an O vacancy with added 2 F near the interface of monoclinic HfO2(001) on amorphous SiO2, 1.5 Å into the monoclinic HfO2 from interface 1 | DFT-HSE06 (remark: one site in one model; not checked against measurements) | binding energy (positive if bound) relative to 2 separate atoms of interstitial F 3.4 Å into the monoclinic HfO2 (Fermi level at the CBM of monoclinic HfO2): 2.02 eV